Calculated properties

amorphous InGaZnO₄, O atom (bonded to 1 In, 1 Ga and 1 Zn; 3.21 Å from the defect) at an O vacancy holding two H (charge 0; as two H on metals; the missing O was bonded to 2 In and 1 Zn; nearest metals In at 2.0 Å, In at 2.4 Å, Zn at 3.2 Å, Ga at 3.3 Å and Ga at 3.6 Å) by DFT-r2SCAN (remark: such values missed their lab check; a learned potential made the glass) -> electric quadrupole coupling constant C_Q of the O-17 nucleus 5.39 MHz, asymmetry parameter of the nuclear quadrupole interaction 0.71